## boron nitride (BN) (space group F-43m), primary B recoil, individual trajectory, 184-atom cell, T = 0 K, struck atom bound to 4 N atoms and given 61.6 eV of kinetic energy, directed about 3° from [-1-1-1] and 68° from the direction of a bonding partner, N atom 4.7 Å forward along the recoil axis at a lateral offset of 0.2 Å
RPBE on r2SCAN geometries results
remark: not checked against measurements
stored energy E<sub>stored</sub> of the displacement damage after structural relaxation: 14.10 eV